Calculations on β-Si₃N₄(0001) (6.0 NH₂/nm², 6.0 NH/nm²) after Br substitution of 4.0 NH₂/nm² (1.50 nm² surface cell) with r2SCAN+rVV10 yield a broken backbonds per supercell of 0.0.

With r2SCAN+rVV10, we obtain for HF-covered MgO(100) (11.4 HF/nm², initially bare) (1.41 nm² surface cell) (remark: a rebuilt layer, which a real surface needn't reach) a broken backbonds per supercell of 40.